Computed values

Compound  Space group  Case  Theory  Remark  ω_max(Γ) [cm^-1]
tetragonal PdAgSrGe₂  I4̄m2  -  DFT-PBEsol  without LO-TO splitting  211
AsP  P-3m1  -  DFT (LDA)  doubtful: it relaxed to a cell whose proportions differ from the given one's by over 8%; without LO-TO splitting  413
monoclinic CuF₃  C2/m  -2.4% biaxial strain in the (001) plane  rVV10  without LO-TO splitting  484
Pb3SnSeTe3  P4/mmm  +3% biaxial strain in the (001) plane, other dimensions held  GFN1-xTB (tight binding)  without LO-TO splitting  181
tetragonal NiCo₃Fe₂  P4mm  -  EAM (force field)  without LO-TO splitting  309
tetragonal Rh₂LaB₂C  I4/mmm  -  MACE-MPA-0 (machine-learned potential)  without LO-TO splitting  1206
BaSrTe2  R-3m  +3% uniaxial strain along [11-20], other dimensions held  hybrid DFT (HSE06)  without LO-TO splitting  128
InAl5AsSb5  P3m1  +1.5% biaxial strain in the (11-20) plane  PET-MAD-S 1.6 (machine-learned potential)  without LO-TO splitting  345
YHg2  P6/mmm  -  DFT (LDA)  without LO-TO splitting  142
K2AgIrCl6  P-3m1  +1% uniaxial strain along [1-100]  DFT-PBEsol  without LO-TO splitting  322
rhombohedral SnPb₂Br₆  R3̄m  at 3 GPa  r²SCAN+rVV10  without LO-TO splitting  179
monoclinic Sn₂Ga₂Zn₂Sb₅As  C2  -  PET-OMat-S (machine-learned potential)  without LO-TO splitting  204